According to HSE06, a (100)-oriented orthorhombic In2PAs surface (Pmn21, no. 31) (8.6-Å-thick slab) has an ionization potential (IP) of 5.48 eV.

According to PW91, a (010)-oriented orthorhombic MgZnO2 surface (Pmc21, no. 26) (17.0-Å-thick slab) has an ionization potential (IP) of 6.40 eV.

According to r2SCAN, the (010) surface of SiO2 (Pna21) (10.7 Å film) has an ionization potential (IP) of 8.27 eV. When SiO2 (amorphous) is measured, the ionisation energy is 9.4 eV.

According to HSE06@PBE, a (110)-oriented zinc blende aluminum phosphide surface (F-43m, no. 216) (15.6-Å-thick slab) has an ionization potential (IP) of 6.19 eV.

At the PBEsol level, a (001)-oriented monoclinic Ir2SbAsS2 surface (P21, no. 4) (17.7-Å-thick slab) shows an ionization potential (IP) of 5.00 eV.

According to PBE, the (010) surface of MgZn2O3 (Imm2) (9.8 Å film) has an ionization potential (IP) of 6.12 eV.

According to HSE06@PBE, a (010)-oriented monoclinic sodium hydroxide surface (10.1-Å-thick slab) has an ionization potential (IP) of 5.64 eV.

According to WC, a (010)-oriented monoclinic SnGe4STe4 surface (Cm, no. 8) (4.2-Å-thick slab) has an ionization potential (IP) of 4.79 eV.

According to LDA, a (11-20)-oriented trigonal ScInN2 surface (P3m1, no. 156) (7.1-Å-thick slab) has an ionization potential (IP) of 4.75 eV.

According to PBE, a (110) thin film of indium phosphide (InP) (about 8 Å thick, with arsenic in place of the outermost phosphorus) has an ionization potential (IP) of 4.94 eV.

At the LDA level, the (11-20) surface of Ca2Y2CAs2 (P-6m2) (4.2 Å film) shows an ionization potential (IP) of 3.18 eV.

According to PBE, a (110)-oriented zinc blende boron arsenide surface (16.9-Å-thick slab) has an ionization potential (IP) of 5.05 eV.

At the revPBE+D3(BJ) level, a (10-10)-oriented wurtzite gallium nitride surface (P63mc, no. 186) (8.3-Å-thick slab) shows an ionization potential (IP) of 5.40 eV. In the lab, GaN (P63mc) shows an ionisation energy of 7.5 eV (p-type; sum of electron affinity and band gap).

According to revPBE, a (11-20)-oriented rhombohedral Li2TaNbO6 surface (R-3, no. 148) (5.2-Å-thick slab) (remark: doubtful: the cells may differ in a second way, such as a distortion that only some of them made, so their differences needn't come from the stated change) has an ionization potential (IP) of 6.36 eV.

According to HSE06, the (11-20) surface of Ga2AlAs2Sb (P3m1) (6.3 Å film) has an ionization potential (IP) of 5.41 eV.

According to HSE06, the (11-20) surface of GaAlAsSb (P3m1) (4.2 Å film) has an ionization potential (IP) of 5.85 eV.

According to PBE, the (11-20) surface of SnSi3C4 (P3m1) (6.4 Å film) has an ionization potential (IP) of 5.23 eV.

At the PBE level, a two-dimensional (2D) nanosheet of In4Ga4Se3STe4 (remark: doubtful) shows an ionization potential (IP) of 5.41 eV.

At the HSE06@PBE level, a (10-10)-oriented trigonal Pb3SeTe2 surface (P-3m1, no. 164) (15.8-Å-thick slab) shows an ionization potential (IP) of 4.92 eV.

According to rVV10, a (010)-oriented monoclinic Sb2SSeTe surface (P21/m, no. 11) (4.1-Å-thick slab) has an ionization potential (IP) of 5.32 eV.

At the PBE level, the (110) surface of vacancy-ordered double perovskite cesium hexachloroplumbate(IV) (Fm-3m, no. 225) (7.7-Å-thick slab) shows an ionization potential (IP) of 7.29 eV.

According to r2SCAN, a two-dimensional (2D) nanosheet of triclinic In2GaSe3 (P1, no. 1) (1L) has an ionization potential (IP) of 6.16 eV.

At the PBE+D3(BJ) level, a (010)-oriented orthorhombic CdHgZnS3 surface (Imm2, no. 44) (7.9-Å-thick slab) shows an ionization potential (IP) of 5.71 eV.

According to HSE06@PBE, a two-dimensional (2D) nanosheet of monoclinic Ga4Se3S (Cm, no. 8) (4L) (remark: doubtful) has an ionization potential (IP) of 5.53 eV.